r²SCAN gives Ga2CuInO4 [P-6m2, no. 187] a lowest optical phonon at the zone centre (negative if imaginary) of 53.82 cm⁻¹.

MACE-MPA-0 (machine-learned potential) predicts that GaScN2 [P3m1, no. 156] (lattice parameters set to InGaN2 values) has a bulk modulus of 87 GPa.

GGA-PBEsol predicts that ZnCo2C [Fm-3m, no. 225] has a volume of 9.4 Å³/atom.

GGA-PBEsol gives SnGe2Si3N8 [Pm] (+2.4% biaxial strain in the (001) plane) an energy relative to the unstrained cell of 12.36 meV/atom and a mean in-plane stress, positive in tension of 6.879 GPa.

GGA-PBEsol predicts that wurtzite MgTe [P6_3mc, no. 186] has a computed smallest direct gap of 2.386 eV. In experiments on it, the band gap is 3.49 eV (β, wurtzite, direct).

LDA predicts that Mn3MoO8 [P2/m, no. 10] has a density of states within about 0.4 eV of the Fermi level of 0.363 states/eV per atom, a spin polarisation near the Fermi level of -1.31 % and a largest spin moment on one atom of 2.800 μB.

LDA gives Pb3MgO4 [I4mm, no. 107] (biaxially strained by +2.25% in the (001) plane, cell otherwise fixed) a computed band gap of 2.04 eV.

MACE-MPA-0 (machine-learned potential) gives RuGa3C4 [Immm, no. 71] a lowest optical phonon at the zone centre (negative if imaginary) of -73.18 cm⁻¹.

GGA-PBEsol predicts that Ti5WC3 [Cm] (+3.38% shear strain between [010] and [100]) has a density of states within about 0.2 eV of the Fermi level of 0.625 states/eV per atom, an energy relative to the unstrained cell of 5.676 meV/atom and a shear stress of 4.152 GPa.

GGA-PBEsol predicts that MoWO6 [P4/nmm, no. 129] (biaxially strained by +3% in the (001) plane, cell otherwise fixed) has a mean distance to the nearest neighbour of 1.844 Å, a shortest distance from O to its first shell of neighbours of 1.738 Å and a longest distance from O to its first shell of neighbours of 1.947 Å.

GGA-PBE predicts that ScFeBi2O6 [R3, no. 146] (lattice parameters set to Bi2FeAlO6 values) (remark: doubtful) has a largest spin moment on one atom of 2.377 μB.

GGA-PBEsol gives TiZrW2N4 [Pmm2, no. 25] a density of states within about 0.2 eV of the Fermi level of 0.480 states/eV per atom.

PET-OMat-S (machine-learned potential) gives Li3As [P6_3/mmc, no. 194] an elastic constant C44 of 21.41 GPa.

LDA predicts that Bi2Se [P-3m1, no. 164] (remark: doubtful) has a density of states within about 0.4 eV of the Fermi level of 0.444 states/eV per atom.

GGA-PBE predicts that Pt6HfSi6 [P6/mmm, no. 191] (at 10 GPa) (remark: doubtful) has a density of states within about 0.4 eV of the Fermi level of 0.431 states/eV per atom.

GGA-PBEsol gives KSbO2 [R-3m] a lowest optical phonon at the zone centre (negative if imaginary) of -164.0 cm⁻¹.